Simulation summary

alpha-Al2O3 (space group R-3c), N on O's site next to interstitial H, charge +1, spin 1/2, about C1 symmetry, nucleus: Al with 5 O at 1.82 to 2.01 Å and 1 N at 2.18 Å, 2.18 Å from the atom with the most spin | DD-PBE0 on HSE06 geometries (remark: the isotropic part lacks core polarization) | isotropic hyperfine parameter a for ²⁷Al: -17.4 MHz | axial part b of the aluminum-27 hyperfine interaction (A∥ = A_iso + 2b): 2.19 MHz